Computed values

dissociative electron ionisation of an isolated La(NH<sub>2</sub>)<sub>2</sub> molecule into La(NH<sub>2</sub>)⁺, neutral NH<sub>2</sub> and 2 outgoing electrons by ωB97M-V//ωB97X-D3(BJ) (remark: not checked against measurements) -> E<sub>th</sub> (thermochemical, 0 K) 9.07 eV
gas-phase ion-pair formation e⁻ + Pd(allyl)H → PdH⁻ + allyl⁺ + e⁻ by CCSD(T)//ωB97X-D3(BJ) (remark: not checked against measurements) -> E<sub>th</sub> (thermochemical, 0 K) 9.08 eV
dipolar dissociation (DD) channel e⁻ + VH<sub>2</sub> → H⁻ + [VH]⁺ + e⁻ (gas phase) by ωB97M-V//ωB97X-D3(BJ) (remark: not checked against measurements) -> E<sub>th</sub> (thermochemical, 0 K) 8.72 eV
ion-pair channel e⁻ + RuH<sub>2</sub>(PF<sub>3</sub>)<sub>4</sub>(g) → RuH<sub>2</sub>(PF<sub>3</sub>)<sub>3</sub>⁺(g, rearranged) + PF<sub>3</sub>⁻(g) + e⁻ by ωB97M-V//ωB97X-D3(BJ) (remark: not checked against measurements) -> E<sub>th</sub> (thermochemical, 0 K) 10.29 eV
the gas-phase ion-pair formation e⁻ + SnMe3I → SnMe3⁺ + I⁻ + e⁻ by CCSD(T)//ωB97X-D3(BJ) (remark: not checked against measurements) -> E<sub>th</sub> (thermochemical, 0 K) 6.46 eV
gas-phase dissociative ionization e⁻ + HfMeCl3 → HfCl3 + CH3⁺ + 2 e⁻ by PBE0-D3(BJ)//ωB97X-D3(BJ) (remark: not checked against measurements) -> E<sub>th</sub> (thermochemical, 0 K) 13.30 eV
gas-phase dissociative ionization e⁻ + Re(O)Me → ReMe⁺ + O + 2 e⁻ by B2GP-PLYP-D3(BJ)//ωB97X-D3(BJ) (remark: not checked against measurements; includes a large, rough spin-orbit shift) -> E<sub>th</sub> (thermochemical, 0 K) 13.81 eV
gas-phase ion-pair dissociation e⁻ + SbOCl<sub>3</sub> → SbOCl<sub>2</sub>⁺ (rearranged) + Cl⁻ + e⁻ by CCSD(T)//ωB97X-D3(BJ) (remark: not checked against measurements) -> E<sub>th</sub> (thermochemical, 0 K) 8.62 eV
loss of Br⁻ from SiHClBrI on gas-phase electron attachment to leave neutral SiHClI by ωB97M-V//ωB97X-D3(BJ) (remark: not checked against measurements) -> E<sub>th</sub> (thermochemical, 0 K) 0.61 eV
the gas-phase dissociative electron attachment e⁻ + PtOBr2 → PtBr2⁻ + O by CCSD(T)//ωB97X-D3(BJ) (remark: not checked against measurements; a ground state's spin is unsure) -> E<sub>th</sub> (thermochemical, 0 K) -1.10 eV
the gas-phase dissociative electron attachment e⁻ + Me2S → SMe + CH3⁻, parent molecule: dimethyl sulfide by r2SCAN-D4//ωB97X-D3(BJ) (remark: not checked against measurements) -> E<sub>th</sub> (thermochemical, 0 K) 2.98 eV
gas-phase dissociative ionization e⁻ + Mo(O)Et → MoEt + O⁺ + 2 e⁻ by ωB97M-V//ωB97X-D3(BJ) (remark: not checked against measurements) -> E<sub>th</sub> (thermochemical, 0 K) 19.83 eV
gas-phase ion-pair formation e⁻ + Ni(vtms)(CO)2 → Ni(CO)2⁻ + SiMe3(vinyl)⁺ + e⁻, vtms: vinyltrimethylsilane by B2GP-PLYP-D3(BJ)//ωB97X-D3(BJ) (remark: not checked against measurements; the double hybrid and the other functionals disagree; spin-contaminated) -> E<sub>th</sub> (thermochemical, 0 K) 12.20 eV
the gas-phase ion-pair formation e⁻ + GeH2(vinyl) → GeH(vinyl)⁺ (rearranged) + H⁻ + e⁻ by ωB97M-V//ωB97X-D3(BJ) (remark: not checked against measurements) -> E<sub>th</sub> (thermochemical, 0 K) 8.75 eV
the gas-phase dissociative electron attachment e⁻ + AsMe3 → AsMe2 + CH3⁻ by CCSD(T)//ωB97X-D3(BJ) (remark: not checked against measurements) -> E<sub>th</sub> (thermochemical, 0 K) 2.69 eV
the gas-phase dissociative electron attachment e⁻ + Lu(OH)3 → Lu(OH)2 + OH⁻ by CCSD(T)//ωB97X-D3(BJ) (remark: not checked against measurements) -> E<sub>th</sub> (thermochemical, 0 K) 3.39 eV
gas-phase ion-pair formation e⁻ + Sn(hmds)2 → Sn(hmds)⁺ + hmds⁻ + e⁻, hmds: bis(trimethylsilyl)amido by ωB97M-V//ωB97X-D3(BJ) (remark: not checked against measurements) -> E<sub>th</sub> (thermochemical, 0 K) 6.51 eV
gas-phase dissociative ionization e⁻ + TaCl4(NEtMe) → TaCl4⁺ + NEtMe + 2 e⁻ by PBE0-D3(BJ)//ωB97X-D3(BJ) (remark: not checked against measurements) -> E<sub>th</sub> (thermochemical, 0 K) 10.31 eV
I-loss channel forming SnFI<sub>2</sub>⁻ in DEA to gaseous SnFI<sub>3</sub> by PBE0-D3(BJ)//ωB97X-D3(BJ) (remark: not checked against measurements) -> E<sub>th</sub> (thermochemical, 0 K) -1.53 eV
gas-phase electron-impact dissociative ionization OF + e⁻ → O⁺ + F + 2e⁻ by ωB97M-V//ωB97X-D3(BJ) (remark: not checked against measurements; unsure, as CCSD(T) disagrees) -> E<sub>th</sub> (thermochemical, 0 K) 16.07 eV
dissociative electron ionisation of an isolated Si(SiH<sub>3</sub>)<sub>2</sub> molecule into Si(SiH<sub>3</sub>)⁺, neutral SiH<sub>3</sub> and 2 outgoing electrons by CCSD(T)//ωB97X-D3(BJ) (remark: not checked against measurements) -> E<sub>th</sub> (thermochemical, 0 K) 10.31 eV
O-loss channel forming WH⁻ in DEA to gaseous W(O)H by ωB97M-V//ωB97X-D3(BJ) (remark: not checked against measurements) -> E<sub>th</sub> (thermochemical, 0 K) 6.12 eV
gas-phase DEA channel SiCl<sub>2</sub>(OH) + e⁻ → SiCl<sub>2</sub>⁻ + OH by ωB97M-V//ωB97X-D3(BJ) (remark: not checked against measurements) -> E<sub>th</sub> (thermochemical, 0 K) 2.32 eV
gas-phase dissociative ionization e⁻ + Hf(SiMe3)(OMe)3 → Hf(SiMe3)(OMe)2⁺ + OCH3 + 2 e⁻ by ωB97M-V//ωB97X-D3(BJ) (remark: not checked against measurements) -> E<sub>th</sub> (thermochemical, 0 K) 11.10 eV
gas-phase dissociative electron attachment e⁻ + HfCpF2 → HfF2⁻ + Cp by ωB97M-V//ωB97X-D3(BJ) (remark: not checked against measurements) -> E<sub>th</sub> (thermochemical, 0 K) 3.45 eV
gas-phase dissociative electron attachment e⁻ + ScH(NHMe)2 → ScH(NHMe)⁻ + NHMe by r2SCAN-D4//ωB97X-D3(BJ) (remark: not checked against measurements) -> E<sub>th</sub> (thermochemical, 0 K) 3.25 eV
gas-phase ion-pair formation e⁻ + WOF4(OMe2) → WOF3(OMe2)⁺ + F⁻ + e⁻ by PBE0-D3(BJ)//ωB97X-D3(BJ) (remark: not checked against measurements) -> E<sub>th</sub> (thermochemical, 0 K) 9.14 eV
the gas-phase dissociative electron attachment e⁻ + CF3OCH3 → CF3⁻ + OCH3, parent molecule: methyl trifluoromethyl ether by ωB97M-V//ωB97X-D3(BJ) (remark: not checked against measurements) -> E<sub>th</sub> (thermochemical, 0 K) 2.63 eV
dipolar dissociation (DD) channel e⁻ + YH<sub>2</sub> → H⁻ + [YH]⁺ + e⁻ (gas phase) by CCSD(T)//ωB97X-D3(BJ) (remark: not checked against measurements) -> E<sub>th</sub> (thermochemical, 0 K) 8.15 eV
gas-phase DEA channel ZnH(NiPr<sub>2</sub>) + e⁻ → ZnH⁻ + NiPr<sub>2</sub> by r2SCAN-D4//ωB97X-D3(BJ) (remark: not checked against measurements) -> E<sub>th</sub> (thermochemical, 0 K) 2.17 eV
gas-phase dissociative electron attachment e⁻ + In(NEtMe)2 → In(NEtMe) + NEtMe⁻ by r2SCAN-D4//ωB97X-D3(BJ) (remark: not checked against measurements) -> E<sub>th</sub> (thermochemical, 0 K) 0.17 eV
gas-phase ion-pair formation e⁻ + GeH3Me → GeH3⁺ + CH3⁻ + e⁻ by ωB97M-V//ωB97X-D3(BJ) (remark: not checked against measurements) -> E<sub>th</sub> (thermochemical, 0 K) 11.15 eV